Calculated properties

formula; symmetry; case; functional; remark; result; measured
Sn3S4Se2; -; S_Se^0 in a sheet, supercell size: 36 atoms; r2SCAN; doubtful; IP 6.69 eV; -
PdAgZn2; Fm-3m, #225; -; LDA; -; "density of electronic states g(E) within roughly 0.2 eV on either side of the Fermi level 0.308 states/eV per atom; average Fermi velocity 11.53 10⁵ m/s"; -
AlSnS2; R-3m, #166; V_S^0, supercell size: 28 atoms; HSE06; -; density of electronic states g(E) within roughly 0.4 eV on either side of the Fermi level 0.110 states/eV per atom; -
Au3Cu12Zn10Ag2; C2, #5; widely separated impurity pair; HSE06; doubtful: it includes the strain energy of another functional's geometry; pair interaction energy (negative = attractive) -0.060 eV; -
CuAg3Hg2Si2S8; P1, #1; -; PBEsol; -; "hole effective mass mh* harmonically averaged over directions 0.496 m₀; energy of mixing ΔE_mix (reference states: Cu2HgSiS4 and Ag2HgSiS4, both in space group Pmn21) 5.142 meV per atom"; -
Ga3AlP3Sb; Pmm2; neutral P interstitial, 32-atom cell; mBEEF; -; "computed largest gap near EF 1.036 eV; computed energy separation between the highest filled and lowest empty states 0.000 eV"; -
SrLa2RuO6; R-3, #148; -; TPSS; -; maximum site-projected spin moment 1.484 μB; -
YIrSi; Pnma; (010) surface, 6.3 Å film; LDA; -; computed electronic band gap 0.00 eV; bulk YIrSi (Pnma): band gap 0 eV (a metal, no gap)
MgSe2; Pnnm, #58; Mg_i^0, supercell size: 24 atoms; r2SCAN; -; "computed largest gap near EF 1.292 eV; computed energy separation between the highest filled and lowest empty states 1.292 eV"; -
V11Fe; Immm; -; SevenNet-l3i5 (machine-learned potential); -; min. optical phonon freq. at Γ (imag. as negative) 76.43 cm⁻¹; -
Ta2Co3Si; P63/mmc, #194; -; r2SCAN; -; density of electronic states g(E) within roughly 0.4 eV on either side of the Fermi level 0.929 states/eV per atom; -
Sc4Nb6Ge5As; Cm, #8; near pair; HSE06; -; density of electronic states g(E) within roughly 0.4 eV on either side of the Fermi level 0.401 states/eV per atom; -
Sn5Ge7Si4; P3m1, #156; -; r²SCAN+rVV10; -; computed energy separation between the highest filled and lowest empty states 0.000 eV; -
melilite-type K2CoV2O7; -; N_O (next to 2 V), on 1 of 14 sublattice sites; MS0; -; "total spin magnetic moment of the cell 4.999 μB; maximum site-projected spin moment 2.278 μB"; -
Ti4InSnC2; P-6m2, #187; V_Sn^0, vs. pure elements, 32 atoms/cell; OFR2; doubtful: it includes the strain energy of another functional's geometry; E_f 1.91 eV; -
BaIr2Sn2; Cmme, #67; Ni_Ir (4-fold site), on 1 of 12 sublattice sites; HSE06; -; density of electronic states g(E) within roughly 0.4 eV on either side of the Fermi level 0.454 states/eV per atom; -
Ti5ZnSb2; I4/mcm, #140; -; PBEsol; -; bulk modulus K 129 GPa; -
CdBr2; R-3m; -; HSE12s; -; computed direct gap Eg,dir 4.236 eV; -
In3Ga4AsSb6; Cm, #8; In_Sb^0 (site 3 of 6), vs. pure elements, 42 atoms/cell; LDA; doubtful: it includes the strain energy of another functional's geometry; E_f 1.21 eV; -
NbCo(001); Pnma, #62; film thickness 5.0 Å; PET-OMat-S (machine-learned potential); -; E_surf 2.14 J/m2; -
Hg2Zn2SeTe3; P3m1; (11-20) surface, 8.7 Å film; EV93; -; computed electronic band gap 1.37 eV; -
Ba2Pt4NiGe3; P-4m2, #115; Ni_Ge^0 (4-fold site), vs. pure elements, 30 atoms/cell; r²SCAN+rVV10; -; E_f 1.58 eV; -
CsCdN3O6; R3; neutral N interstitial, 33-atom cell, from the pure elements; r2SCAN; -; E_f 2.47 eV; -
Zr3PtPd2Al3; P-62m; (10-10) surface, 6.0 Å film; PBEsol; -; electron work function 3.60 eV; -